## CH2NCHC(CH2)O adsorbed on the Cu (111) facet
rev-vdW-DF2 results
net QTAIM charge on the adsorbate: -0.87 e
work function shift on adsorption at 1 adsorbate per 0.9 nm²: -0.45 eV
highest harmonic vibrational frequency of the adsorbate: 3099 1/cm

## C (Fd-3m), interstitial Ti, neutral
DFT-PBEsol results
remark: from a small supercell, whose images affect the defect strongly
Ti self-force constant along the softest principal axis: 53.9 eV/Å²
Ti self-force constant in the principal direction of intermediate stiffness: 53.9 eV/Å²
on-site force constant of Ti along the stiffest direction: 104 eV/Å²

## perovskite AgTaO3, stress-free, space group R-3c, pseudocubic axes a ≤ b ≤ c
DFT-PBEsol results
remark: the same calculation in r2SCAN+rVV10 missed its lab check; the soft mode is very sensitive to the pseudopotentials
ω_soft (E ∥ a): 48 1/cm
frequency of the soft mode polarized along b: 48 1/cm
soft-mode frequency along the c axis: 48 1/cm
a-axis soft-mode contribution normalized to the a-axis ionic dielectric constant: 0.23
ratio of the soft-mode dielectric strength to the ionic permittivity along b: 0.23
soft-mode share of the c-axis lattice permittivity: 0.24

## Janus WSSe homobilayer with atomic sequence Se-W-S-S-W-Se and stacking sequence AbA BcB from bottom to top, bottom-up stacking notation, uppercase anions, clamped-ion calculation with symmetric dual-gate doping and 300 K carriers, vacuum potentials extrapolated to the plane halfway between the outermost atoms and taken as top minus bottom
rev-vdW-DF2 results
remark: the same calculation in r2SCAN+rVV10 missed its lab check
electrostatic potential jump at a sheet hole density of 3×10¹³ cm⁻²: -58.9 mV
electrostatic potential jump at a sheet hole density of 1×10¹³ cm⁻²: -67.9 mV
electrostatic potential jump at a sheet hole density of 0.3×10¹³ cm⁻²: -71.4 mV
Δφ at zero carrier concentration: -73.0 mV
electrostatic potential step Δφ at a 2D electron density of 0.3×10¹³ cm⁻²: -65.2 mV
electrostatic potential step Δφ at a 2D electron density of 1×10¹³ cm⁻²: -50.6 mV

## bare Mo(110) versus amorphous SiO2 with 4.1 OH per nm², initial uptake of tricarbonyl(trimethylenemethane)ruthenium after the inhibitor acetylacetone (enol) (100 Pa; a full layer wherever it stays), precursor at 10 Pa
transition-state theory on optB88-vdW//r2SCAN+rVV10 (no better than guessing on published processes) results
remark: r2SCAN+rVV10 missed its lab check on sticking probabilities; first steps on ideal surfaces, not a film's selectivity; one patch of a glass that a learned potential made; the limits are for a further step that takes 1 s or no time; the reference surface relaxed to a lower form; the slab has a lower form; this approach missed its lab check on selectivity; uptake on Mo(110) may be too high
lower limit of the common logarithm of the Mo(110)-to-SiO2 uptake-rate ratio at 250 °C: -22.6
lower limit of the common logarithm of the Mo(110)-to-SiO2 uptake-rate ratio at 350 °C: -19.2
upper bound for the uptake rate on Mo(110) relative to that on SiO2, as log10, at 250 °C: -20.4
upper bound for the uptake rate on Mo(110) relative to that on SiO2, as log10, at 350 °C: -15.3

## amorphous In-Ga mixed oxide with a molar In-to-Ga ratio of 2:1, In atom (bonded to 6 O at 2.06 to 2.57 Å), undefected host, quenched structure no. 1
DFT (r2SCAN) results
remark: such values missed their lab check, which had only other elements; a learned potential made the glass
¹¹⁵In C_Q: 228 MHz
EFG tensor asymmetry: 0.82

## WO3 (P21/c), Sb on W's site
DD-RSH-CAM results
remark: this charge state isn't settled
nearest-neighbor Sb-O distance (charge state +3): 1.83 Å
off-center displacement of Sb (charge state +3): 0.68 Å
nearest-neighbor Sb-O distance (charge state 0): 1.90 Å
off-center displacement of Sb (charge state 0): 0.29 Å
nearest-neighbor Sb-O distance (charge state -1): 1.88 Å
off-center displacement of Sb (charge state -1): 0.10 Å

## bare RuAl(110), O atom (in C10H9Co2O4; bonded to C, and to Ru of the surface) of reacted dicobalt hexacarbonyl tert-butylacetylene (split into C10H9Co2O4 (on Al and Ru), 2 × CO (on Ru) and H (on Ru)), coverage 1.00 per nm²
r2SCAN ΔSCF on r2SCAN+rVV10 geometries results
remark: its lab check passed, but had no case like this; other products may be lower
BE(O 1s) relative to the Fermi edge with single-line experimental calibration: 530.91 eV